DFT results

LDA run on Ga₂TiZn (C2/m, #12) finished: average volume per atom = 14 Å3/atom